Computed values

With r2SCAN meta-GGA, we obtain for the Σ85 (760)[001] symmetric tilt grain boundary in fcc Cu (remark: a lower structure may exist; may depend on the cell's size) a minimum Cu-Cu distance of 2.29 Å.